First-principles data

Compound & Space group & System & Theory & Remark & Result \\
\hline
Ta & Im-3m, no. 229 & freestanding 1.15-nm-thick (111)-oriented thin film, 12 atomic layers, 300 K, current along [1-21] & PBEsol + non-self-consistent spin-orbit coupling on rescaled r2SCAN geometries & not checked against measurements; functionals differ widely on its moments & width-normalised Sharvin conductance G$_{Sh}$/W 7.95 G₀/nm; Sharvin conductance per unit cross section G$_{Sh}$/A 0.542 ×10¹⁵ S/m²; ballistic G/A as a fraction of the bulk value 0.297; electrical conductivity normalized to the bulk value for the same constant relaxation time 0.0946 \\
MgO & Fm-3m & vacancy of Mg next to a vacancy of O, charge -1, spin 1/2, about C4v symmetry, nucleus: O with 6 Mg at 2.09 to 2.11 Å, 4.67 Å from the atom with the most spin, mean of 4 alike & PBEsol on HSE06 geometries & - & Fermi contact hyperfine coupling a$_{iso}$ of ¹⁷O -2.50 MHz; ¹⁷O axial hyperfine parameter b with A∥ = a + 2b -0.17 MHz; ¹⁷O quadrupole coupling constant -0.04 MHz; Voronoi atomic spin population ρ 0.001 electrons \\
Cu & Fm-3m, no. 225 & [1-10] step on the (110) surface, unreconstructed, one layer high, from the vicinal (9 9 -1) surface with terraces 16.1 Å wide & LDA on rescaled PBEsol geometries & the same calculation in r2SCAN+rVV10 missed its lab check; not converged with the slab's thickness or the k-mesh & E$_{step}$ per period along the step 6 meV; formation energy per unit length of step edge 2.4 meV/Å \\
polar orthorhombic (Pca21) ZrO2 with Al on 6.25% of the cation sites, compensating vacancies on 1.56% of the O sites and uncompensated vacancies on 1.56% of the O sites & - & stress-free, one quasi-random Zr30Al2O62 cell & r2SCAN+rVV10 & - & crystal volume per cation-sublattice site 33.41 Å^3; mean polar displacement of the anions from their fluorite sites 0.249 angstrom \\
gaseous Si(OMe)3(StBu)⁻ & - & doublet, in loosely held pieces, anion of: (tert-butanethiolato)trimethoxysilane & ωB97X-D3(BJ) & - & energy of zero-point vibrations 6.767 eV \\
an adlayer of CH3C on Al-terminated θ-CuAl2(001) & - & 1.46 nm² cell & rev-vdW-DF2 & the surface itself rearranges & work function at an adsorbate density of 8.9 nm⁻² 3.81 eV; mean atoms-in-molecules (Bader) net charge per adsorbate at 8.9 per square nanometre -1.97 e; work function at an adsorbate density of 9.6 nm⁻² 3.92 eV; mean atoms-in-molecules (Bader) net charge per adsorbate at 9.6 per square nanometre -1.97 e; work function at an adsorbate density of 10.9 nm⁻² 3.86 eV; mean atoms-in-molecules (Bader) net charge per adsorbate at 10.9 per square nanometre -1.97 e \\
Mo (110), bare & - & MoCl5 adsorbed on a full inhibitor layer of bis(dimethylamino)dimethylsilane (bound by SiMe2(NMe2)2 → SiC6H17N2* + ½ H2; 2.0 per nm²), less one molecule per cell,, 1.54 nm² cell & transition-state theory on r2SCAN+rVV10 & not checked against measurements; the inhibitors move aside, over an unknown barrier; with estimated vibrations & activation energy of non-dissociative desorption at 400 °C (Arrhenius) 6.72 eV; log10 A (s⁻¹), molecular desorption, 400 °C 18.1; log10 k$_{des}$ (k$_{des}$ in s⁻¹) for desorption of the intact molecule at 250 °C -46.7; log10 k$_{des}$ (k$_{des}$ in s⁻¹) for desorption of the intact molecule at 400 °C -32.2; log10 k$_{des}$ (k$_{des}$ in s⁻¹) for desorption of the intact molecule at 550 °C -23.1 \\
gas-phase reaction H2O + cyclo[OSiH2OSiH2OSiH2] → HOSiH2OSiH2OSiH2OH & - & second reactant: a molecular model of a siloxane ring of three Si; surface modeled: silica & CCSD(T)//ωB97X-D3(BJ) & not checked against measurements & enthalpy of activation at 298 K (singlet pathway, from separated reactants) 110.8 kJ mol⁻¹ \\